r2SCAN with HSE06 band edges gives the point defect N(Se) in BeHgSe2 (I-42d) (in the growth limit that most favours this defect) (remark: further charges may be stable) a formation energy with Fermi level in mid gap of 2.45 eV.

r2SCAN predicts that the (110) facet of Pd2MgLa2 (P4/mbm) (top layer a half layer of Mg, then La) has a work function of 3.11 eV.

r2SCAN predicts that a statistically disordered mixed crystal of Ti0.5Nb0.5NiP (Pnma) has a formation energy of -1.02 eV per atom.

r2SCAN with HSE06 band edges predicts that the point defect Si(P) in Na3BP2 (P2_1/c) (on the 4e position, fractional coordinates 0.0, 0.72, 0.36) has an emission width at 300 K (electron capture at charge 0) of 0.38 eV.

r2SCAN gives the (101) facet of Sc3P2 (Pnma) (top layer Sc, then Sc and ScP2) an outer atoms move out from slab middle (Sc) of -0.11 Å.

HSE06 gives the point defect S(Ge) in GeS2 (I-42d) a transition level above valence band (+2/+1) of 0.66 eV, a transition level below conduction band (+2/+1) of 3.04 eV, a transition level above valence band (+1/0) of 1.18 eV, a transition level below conduction band (+1/0) of 2.52 eV, a transition level above valence band (0/-1) of 2.25 eV and a transition level below conduction band (0/-1) of 1.45 eV.

r2SCAN gives the (110) facet of GaInAg2S4 (I-4) (top layer S, then AgIn and, on the other side, top layer AgGaS2, then S) a mean surface energy of 0.45 J/m² and a mean tensile surface stress averaged over directions of 0.5 N/m.

r2SCAN+rVV10 with HSE06 band edges gives the point defect Te(Mg) in MoMgTeO6 (P2_12_12) (in the growth limit that most favours this defect) (remark: further charges may be stable) a formation energy with Fermi level at valence band top (charge +2) of -3.30 eV.